First-principles data

Q: What does ωB97M-V/SMD//B3LYP-D4 give for the reaction H2O2 + In(OH)2(NH2)(H2O) → In(OH)2(ONH2)(H2O) + H2O in aqueous solution (undissociated molecules at 1 mol/L in pure water, no explicit solvent) (remark: checked against only a few measurements)?
A: The change in Gibbs energy on reaction at 25 °C is -70.1 kJ mol⁻¹ and the electronic reaction energy ΔE is -92.9 kJ mol⁻¹.

Task: estimate the B2GP-PLYP-D3(BJ)//ωB97X-D3(BJ) result for the gas-phase ion-pair formation e⁻ + SeH(OtBu) → SeH⁻ + OtBu⁺ (rearranged) + e⁻ (remark: not checked against measurements).
Answer: thermochemical threshold E_th(0 K) 5.97 eV

Q: What does scalar-relativistic r2SCAN give for an isolated system of one neutral beryllium atom and one neutral bismuth atom (lowest electronic state found)?
A: The E(next) − E(lowest) for the electron configurations found at R = 2.2 Å is 0.11 eV.

Q: What does hybrid DFT (HSE06) give for substitutional Cr on the W site next to S vacancy in freestanding 2H-WS2 monolayer (remark: such values missed their lab check)?
A: The (+/0) charge transition level above the VBM is 0.00 eV, the (+/0) charge transition level below the CBM is 2.36 eV, the (+1/0) transition level referenced to vacuum is -6.11 eV, the (0/-) charge transition level above the VBM is 1.18 eV, the (0/-) charge transition level below the CBM is 1.18 eV and the (0/-1) transition level referenced to vacuum is -4.93 eV.

Task: estimate the transition-state theory on rev-vdW-DF2//r2SCAN+rVV10 result for the reaction H* + H* → H2(g) (recombinative desorption) at neighbouring atoms of two dimers in one row (Si-H and Si-H) on H-covered Si(001)-2×1, with one Ge atom in the nearest like top site that isn't bonded to the site (2.36 nm² cell) (remark: r2SCAN+rVV10 missed its lab check on barriers).
Answer: lg(k/s⁻¹) at 400 °C -1.2, lg(k/s⁻¹) at 600 °C 2.3, lg(k/s⁻¹) at 800 °C 4.5 and lg(k/s⁻¹) at 1000 °C 6.1

Task: estimate the DFT (r2SCAN) result for a Ga atom (bonded to 4 O; 3.65 Å from the defect) at an O vacancy holding one H (charge +1; as H on metal; the missing O was bonded to 1 In, 1 Ga and 2 Zn; nearest metals Ga at 1.8 Å, Zn at 1.9 Å, In at 2.4 Å, Zn at 2.6 Å and Ga at 3.6 Å) in amorphous multicomponent oxide with In, Ga and Zn cations in a mole ratio of 1:3:2 (remark: not checked against measurements; a learned potential made the glass; without the cell's charged background, about 0.2 eV higher per unit of positive charge; with the core hole its sign may differ).
Answer: ΔE_B(Ga 1s, initial state) with respect to the pristine-film Ga average 0.01 eV and Ga 1s BE shift (initial state only, same atom, defective minus pristine) 0.07 eV

Q: What does DFT (PBEsol) give for S in the Σ11 (332) symmetric grain boundary with a [1-10] tilt axis in bcc Mo (1.07 solute atoms per nm²) (remark: the same calculation in r2SCAN missed its lab check)?
A: The segregation energy at the most stable site, relative to the most stable site in bulk Mo (negative = bound) is -1.93 eV.

Q: What does r2SCAN+rVV10 give for TiF4 adsorbed on bare anatase TiO2(101) (coverage 0.86 per nm², intact)?
A: The E_def(surface) is 0.87 eV, the adsorbate preparation energy is 1.44 eV, the adsorbate-surface interaction energy E_int at the adsorbed geometry is -3.90 eV, the non-local dispersion part of the adsorption energy is -0.34 eV, the ZPE change on adsorption is 0.04 eV and the highest harmonic wavenumber of the adsorbate is 756 cm⁻¹.

Q: What does rev-vdW-DF2 give for an ordered monolayer of the thiol C12H26S (R-SH → RS* + H*, R = dodecyl, H* on a surface anion) on bare AlN(10-10) (2.59 molecules per nm², 2 per cell) (remark: this kind of calculation missed its lab check; such tilts were far too large)?
A: The average cant angle of the tails, measured from the surface normal is 63 deg.

Q: What does transition-state theory on rev-vdW-DF2//r2SCAN+rVV10 give for butanoic acid adsorbed on clean TiN(100) (1.16 nm² cell, gas at 10 Pa) (remark: not checked against measurements)?
A: The lg θ_eq for molecular adsorption at 250 °C, with no reactions considered is -3.0.

Q: What does RPBE ΔSCF on r2SCAN+rVV10 geometries give for an Al atom (bonded to O and 2 C) of gaseous isopropoxodimethylaluminium (AlMe2(OiPr)) (isolated molecule) (remark: its lab check passed, but lacked some of these elements)?
A: The Al 2p3/2 BE shift from Al with 3 bonded Cl neighbors in AlCl3 vapor is -3.05 eV.

Q: What does harmonic transition-state theory on optB88-vdW//rev-vdW-DF2 give for dissociation of adsorbed SiCl3CH3 into SiCl2CH3* and Cl* on Si-terminated NiSi2(111) (remark: the same calculation in rev-vdW-DF2 missed its lab check on barriers)?
A: The log10 k_f(200 °C) in s⁻¹ is 5.3, the log10 k_f(300 °C) in s⁻¹ is 6.5, the log10 k_f(400 °C) in s⁻¹ is 7.3, the log10 k_b (s⁻¹ per site, unit coverages) at 300 °C is -1.4 and the log₁₀ of the surface reaction probability per collision from the gas phase at 300 °C is -5.4.

Q: What does r2SCAN+rVV10 give for wurtzite Al0.67Sc0.33N with Y on 4.17% of the cation sites (stress-free, one quasi-random Al30Sc16Y2N48 cell)?
A: The mean Al charge state from Bader partitioning, positive for electron loss is 2.49 e, the mean Sc charge state from Bader partitioning, positive for electron loss is 1.88 e, the mean Y charge state from Bader partitioning, positive for electron loss is 1.97 e and the mean N charge state from Bader partitioning, positive for electron loss is -2.27 e.

Task: estimate the HSE06 on r2SCAN geometries result for an O atom (bonded to 1 Ga and 2 Zn; 3.07 Å from the defect) at an O vacancy (charge 0; the missing O was bonded to 2 In and 1 Ga; nearest metals Ga at 1.8 Å, In at 1.8 Å, In at 2.7 Å, Ga at 2.9 Å and Zn at 3.3 Å) in low-density non-crystalline InGaZnO4 (mass density 5.53 g/cm³) (remark: such values missed their lab check; a learned potential made the glass).
Answer: ¹⁷O C_Q 4.84 MHz

Q: What does rev-vdW-DF2 give for the reaction 3 IrF6(g) + 11/2 SiH2Cl2(g) → Ir3Si(s) + 9/2 SiF4(g) + 11 HCl(g) (remark: this method missed its lab check, putting depositions too far uphill)?
A: The electronic energy change of the reaction, ΔE is -34.04 eV, the reaction free energy at 200 °C with each gas at 1 bar is -38.12 eV, the reaction free energy at 300 °C with each gas at 1 bar is -38.93 eV and the reaction free energy at 400 °C with each gas at 1 bar is -39.75 eV.

Task: estimate the r2SCAN+rVV10 on r2SCAN geometries result for cleavage along the (100) plane of cubic Nb in Im-3m, No. 229 (cut between atomic planes 1.65 Å apart) (remark: not checked against measurements).
Answer: work of cleavage into two relaxed (1×1) surfaces 5.45 J m⁻², unrelaxed work of separation (both surfaces combined) 5.90 J m⁻² and rigid-block cohesive strength estimated at the separation of maximum traction in r2SCAN 30.8 GPa

Task: estimate the r2SCAN+rVV10 with HSE06 band edges result for a P_Cd center in cadmoselite (CdSe) (remark: spin-orbit coupling matters here, and is left out; a charge may not be stable).
Answer: (2+/+) charge transition level above the VBM 0.25 eV and (2+/+) charge transition level below the CBM 1.34 eV

Q: What does DD-r2SCAN give for a Sc_In center in bixbyite In2O3 (in its lowest form at each charge) (remark: not checked against measurements)?
A: The Ω_rel at q = 0 is -2.4 Å^3, the minimum dE_f/dε over defect orientations for biaxial tensile strain in the (001) plane, charge state 0 is 24 meV/%, the (dE_f/dε_∥)_max over orientations, (001) biaxial strain, tension positive, q = 0 is 30 meV/%, the minimum ∂E_form/∂ε over orientations, uniaxial tension along [110] with lateral relaxation, charge state 0 is 8 meV/% and the strain sensitivity of the defect formation energy under [110] uniaxial tensile stress, signed maximum over orientations (q = 0) is 11 meV/%.

Q: What does r2SCAN+rVV10 give for one molybdenum atom on an unsupported, defect-free monolayer of 1T-SnS2 (at the transition state for passing through)?
A: The atom–sheet distance, measured from the sheet's mid-plane is 0.46 angstrom, the atoms-in-molecules (AIM) charge on Mo is 0.97 e, the Hirshfeld spin moment of Mo is 0.00 Bohr magnetons, the total spin moment of the cell is 0 Bohr magnetons, the minimum Mo–S distance is 2.12 angstrom and the minimum Mo–Sn distance is 2.61 angstrom.

Q: What does r2SCAN ΔSCF give for an In atom (with a share of the trapped electrons; neighbours O at 2.18, 2.22, 2.32 and 2.38 Å; nearest metal Zn at 2.67 Å; 1.62 Å from the defect) at an O vacancy holding one H (charge -1; as H on metal; the missing O was bonded to 3 Ga; nearest metals In at 1.6 Å, Zn at 1.7 Å, In at 2.6 Å, Ga at 2.7 Å and Zn at 3.9 Å) in amorphous In-Ga-Zn oxide (In:Ga:Zn = 1:2:1) (remark: not checked against measurements; a learned potential made the glass; metals trap two of the electrons, and in HSE06 such forms are almost never as stable as charge +1; without the cell's charged background, about 0.2 eV higher per unit of positive charge)?
A: The indium 3d core-level binding energy minus its mean value in the film without defects is -0.30 eV.

Q: What does ωB97M-V/SMD//B3LYP-D4 with no outer waters give for [SiO(C2H3NO2)(OH)2]²⁻ in aqueous solution (tetrahedral, singlet, ligand bound by 1 O on N; ligand, in any protonation state: acetohydroxamate)?
A: The q_IAO(Si) is 1.83 e, the intrinsic atomic orbital charge on the acetohydroxamate ligand is -1.45 e, the partial charge of the oxo oxygen in the intrinsic atomic orbital basis is -1.24 e, the average OH ligand charge (IAO) is -0.57 e and the IAO partial charge of the most positively charged hydrogen atom is 0.407 e.

Q: What does ωB97M-V//ωB97X-D3(BJ) give for the gas-phase dissociation SnMe2(CF3) → SnMe(CF3) + CH3 (remark: not checked against measurements)?
A: The bond dissociation energy at 0 K is 1.61 eV.

Task: estimate the CCSD(T)//PBE0-D3(BJ) result for the gas-phase reaction Ir(MeCp)(CO)2 + H2 → IrH(CO)2 + MeCpH (remark: not checked against measurements; the saddle lies below the separated products; oxidative addition wasn't searched).
Answer: single-step enthalpy of the transition state relative to separated reactants at 298 K 160.6 kJ mol⁻¹

Q: What does DFT (r2SCAN) give for the fcc Cu(111) / 4 atomic planes of hcp Ti(0001) / hcp Ru(0001) junction (listed from the bottom up, matched at 19:13:16 surface cells, strained by up to 2.4%, each crystal's close-packed rows turned from the last one's by 10° then 14°) (remark: this method missed its lab check; an idealized interface)?
A: The work of adhesion (between the lower Cu and the Ti) is 3.33 J/m² and the W_ad of the Ti/upper Ru interface is 5.04 J m⁻².